Calculated properties

Formula & Space group & System & Theory & Remark & Result \\
\hline
AlCaGa$_{2}$(001) surface & No. 62 & 16.7 Å film & WC & doubtful: it includes the strain energy of another functional's geometry & E$_{surf}$ 0.99 J m-2 \\
TaW6 & I4/mmm & (100) surface, 4.8 Å film & HSE06 hybrid DFT & - & work function φ 4.12 eV \\
lutetium pyrogermanate & No. 12 & Cl$_{\mathrm{O}}$ center (site 3 of 3), 1 in 21 & CAM-B3LYP & doubtful & theoretical largest energy gap near the Fermi level 4.724 eV \\
Ag$_{6}$MgY & No. 12 & V$_{\mathrm{Ag}}^{×}$ center (next to 8 Ag, 3 Mg and 1 Y), 32-atom cell, from the pure elements & PET-MAD-S 1.6 (machine-learned potential) & - & formation energy 0.82 eV \\
Mg$_{3}$Pt$_{12}$W & No. 123 & - & DFT (PBEsol) & - & average DOS within approximately ±0.4 eV of the Fermi level 0.685 states/eV per atom \\
tin monoselenide & No. 11 & 2D form, 4 layers & HISS & doubtful: the cells may differ in a second way, such as a distortion that only some of them made, so their differences needn't come from the stated change & conduction-band effective mass 0.15 m_0 \\
ordered Sn$_{0.6}$Ge$_{0.4}$ & No. 8 & Si$_{\mathrm{Ge}}$ center (next to 4 Ge and 4 Sn), 25% Si & r2SCAN meta-GGA & - & average DOS within approximately ±0.4 eV of the Fermi level 0.410 states/eV per atom \\
S$_{2}$Se$_{2}$VZr & No. 10 & 2D form, 1 layer & DFT-LDA & - & magnetic moment per atom 0.16 μ_B/atom \\
Nb2Mo2S5Se3 & P1 & Te substituting for Se (site 1 of 3), 1 in 6 & HSE06+D3(BJ) & doubtful: the cell isn't fully relaxed & average DOS within approximately ±0.4 eV of the Fermi level 0.304 states/eV per atom \\
ordered In$_{0.2}$Ga$_{0.8}$Sb & No. 82 & - & r2SCAN meta-GGA & - & lattice constant a 9.821 Å; c 6.220 Å \\
Ni$_{3}$Se$_{4}$Te$_{2}$ & No. 12 & - & r2SCAN meta-GGA & - & shortest interatomic distance 2.402 Å \\
Al$_{3}$Rh(11$\bar{2}$0) surface & No. 194 & 10.6 Å film & MS0 & doubtful: it includes the strain energy of another functional's geometry & E$_{surf}$ 1.33 J m-2 \\